Computed values

r2SCAN predicts that a Te-on-S substitution (next to 3 Hf) in trigonal Hf1 S2 Se2 Ta1 (P3m1) (1 out of 8) has a N(E) within ~0.4 eV of E_F of 0.342 states/eV per atom. r²SCAN+rVV10 predicts that the (1 0 1) facet of tetragonal Ge1 Pd2 (I4/mmm) (d_slab = 13.3 Å) has a calculated band gap of 0.00 eV. HSE12 predicts that the (100) surface of Sc4IrBi2 (I4/mcm) (11.0 Å film) has a WF of 4.00 eV. vdW-DF-C09 gives a Cd-on-In substitution in tetragonal In1 Mg1 Pd1 Ti1 (P4mm) (1 out of 8) a N(E) within ~0.4 eV of E_F of 0.795 states/eV per atom. PBEsol gives the (10-10) surface of Pd6SnSb2 (P-62m) (12.9 Å film) a N(E) within ~0.2 eV of E_F of 0.376 states/eV per atom. MACE-MPA-0 (machine-learned potential) gives LuCuO2 (R-3m) a bulk modulus B_0 of 130 GPa. LDA gives a B-on-C substitution in orthorhombic C1 O3 Sr1 (Imm2) (1 out of 8) a net spin magnetic moment per cell of 1 μB and a highest spin magnetic moment among all atomic sites of 0.414 μB. TASK predicts that the (1 1 0) facet of orthorhombic Cs1 Rb1 Te3 (Cmc2_1) (d_slab = 6.8 Å) has a valence band maximum below the vacuum level of 3.85 eV.